The reaction HexSH → C6H13* + S* + H* (in which further bonds part too; HexSH = hexanethiol) on bare molybdenum(110) (lateral cell area: 1.12 nm²) was studied in r2SCAN+rVV10 (remark: crowded by its periodic images), where its C-S distance at the transition state (a bond that the reaction breaks) equals 2.27 Å and its lower bound on the transition state's imaginary frequency equals 311 cm-1.